Calculated properties

Within r2SCAN meta-GGA, an O atom (bonded to 2 Ga and 1 Zn; 3.15 Å from the defect) at an O vacancy holding one H (charge +1; as H on metal; the missing O was bonded to 1 In, 1 Ga and 1 Zn; nearest metals Zn at 1.8 Å, In at 2.2 Å, Ga at 2.7 Å, Zn at 3.3 Å and Zn at 3.7 Å) in amorphous In-Ga-Zn-O (In:Ga:Zn = 1:3:2) (remark: such values missed their lab check; a learned potential made the glass) is found to have a ¹⁷O quadrupolar coupling constant C_Q of 5.55 MHz and a quadrupolar asymmetry of 0.53.
the reaction TiNI* + H* → TiN* + HI* on N/Ti-terminated TiN(100) was studied in harmonic transition-state theory on rev-vdW-DF2 (remark: this method missed its lab check on barriers; no saddle, and the path may rise further), where its log10 of the forward rate coefficient in s⁻¹ per surface site at 200 °C, for unit coverages of the reactants equals -9.8, its log10 of the forward rate coefficient in s⁻¹ per surface site at 300 °C, for unit coverages of the reactants equals -5.6, its log10 of the forward rate coefficient in s⁻¹ per surface site at 400 °C, for unit coverages of the reactants equals -2.6 and its log10 of the site-normalized backward rate constant in s⁻¹ at unit coverages, 300 °C equals 13.1.
Within ωB97M-V/SMD//B3LYP-D4, the first transition state in the aqueous cleavage of the Si-N bond of Si(OSiH3)2(OH)-NHSiH3 (a cluster model of silicon oxynitride) by acid hydrolysis with H3O⁺ (3 further explicit waters, etchant at 1 mol/L, associative path; at this point: Si-O forms) is found to have a bond order (Wiberg) of the Si–N linkage to the departing fragment of 0.51, a central Si atomic charge (IAO) of 1.89 e, an IAO charge on the leaving N of -0.94 e and a Si-O Wiberg bond order (forming bond) of 0.18.
rutile TiO2 with 2 Al for Ti and 1 O vacancy in 16 formula units (lowest arrangement found, (101) film strained 50% of the way to the lattice of MoO2, space group P1, the ideal rutile cell's axes, single domain at 0 K and fixed strain) was studied in r2SCAN+rVV10 with PBEsol's Born charges and ε∞ (remark: this method missed its lab check; the rutile cell can't hold a distortion that may lower it; for one orientation of the dopants; the cell is polar, so this may be a frozen ferroelectric's response; undoped rutile TiO2 comes out much too soft), where its static relative permittivity ε_r (lowest principal value) equals 75.0, its intermediate principal static dielectric constant equals 81.4 and its maximum static dielectric eigenvalue ε_max equals 215.
Within scalar-relativistic ωB97M-V, the isolated neutral He–Os diatomic system (lowest-energy state found, zero impact parameter, as a function of c.m. collision energy) (remark: not checked against measurements) is found to have an apsis of the collision at 300 eV of 0.4739 Å, an apsis of the collision at 1000 eV of 0.3002 Å and an apsis of the collision at 3000 eV of 0.1842 Å.
gaseous [Al(OiPr)3]2 was studied in PBE0-D3(BJ), where its min. d(Al-O) (central atom–ligand) equals 1.699 Å, its longest Al–O distance from central atom to ligand equals 1.829 Å, its IAO atomic charge at the Al center equals 1.35 e, its Bader partial charge on the Al centre equals 2.55 e and its internuclear distance between the central atoms equals 2.767 Å.
CO2 on Rh(111) with 6.0 preadsorbed O atoms per nm² (surface cell area 1.01 nm²) was studied in optB88-vdW//rev-vdW-DF2 (remark: the same calculation in rev-vdW-DF2 missed its lab check on clean surfaces), where its surface binding energy of the adsorbate, E_b (negative if bound) equals -0.35 eV and its change in adsorption energy relative to the clean surface (positive = weaker binding) equals -0.12 eV.
Si–N bond cleavage in Si(OH)3-N(SiH3)2 (a silicon nitride cluster model) by OH⁻ with N(CH3)4⁺ in aqueous solution (associative route in 1 M pre-associated etchant with 3 extra explicit solvent waters) was studied in ωB97M-V/SMD//B3LYP-D4 (remark: this method missed its lab check; ωB97M-V's Si-N barriers are far below those from measured etch rates), where its electronic part (gas phase) of the Gibbs activation barrier at 25 °C equals 150.8 kJ/mol, its contribution of implicit solvation to the free energy of activation at 25 °C equals -99.4 kJ/mol, its vibrational zero-point term in the activation Gibbs energy at T = 25 °C equals 3.2 kJ/mol, its thermal enthalpy correction to ΔG‡ (excluding ZPE) at 25 °C equals -3.0 kJ/mol and its contribution of the entropy of activation to ΔG‡ at 25 °C (−TΔS‡) equals 10.1 kJ/mol.